First-principles data

Within PBE, rhombohedral W2VN3 [R32] is found to have a c-axis resistivity scaling figure of merit (ρ_0λ) of 6.111 10⁻¹⁶ Ω m².
Within PBE, trigonal In3Pd2 [P-3m1] is found to have a c-axis resistivity scaling figure of merit (ρ_0λ) of 20.02 10⁻¹⁶ Ω m².